Simulation summary

Within r²SCAN, YLu₃O₆ (space group Cm, monoclinic) is found to have a volume of 12.9 Å³/atom.
An ultrathin sheet of γ-GaSe (1 monolayer) was studied in PBE+D3, where its ionization energy equals 5.78 eV. Experiment gives GaSe (phase not stated) an ionisation energy of 5.4 eV.
RuCuAl₂ (space group P4/mmm, tetragonal) was studied in GGA-PBEsol, where its density of states within about 0.2 eV of the Fermi level equals 0.308 states/eV per atom and its mean Fermi velocity equals 6.494 10⁵ m/s.
K₂Se₃ (space group Cmc2₁, orthorhombic) was studied in SevenNet-0 (machine-learned potential), where its formation energy equals -0.82 eV/atom.
Within PET-MAD-S 1.6 (machine-learned potential), CaF2-type AuIn₂ is found to have a formation energy of -0.29 eV/atom. Experiment gives it a formation enthalpy of -18 kcal/mol (298.15 K).
Within PBE+D3(BJ), an ultrathin sheet of HgPSe₃ (space group C2/c, monoclinic) (1 monolayer) is found to have an electron affinity of 4.40 eV.
Within GGA-PBEsol, Al substituting for Sn in AgCuNiSn (space group F-43m) (1 in 8) is found to have a substitution energy of -0.43 eV.
N substituting for O (next to 2 Si and 1 Zn) in ZnSiO3 (space group C2/m) (1 in 18) was studied in GGA-PBE, where its substitution energy equals 4.27 eV.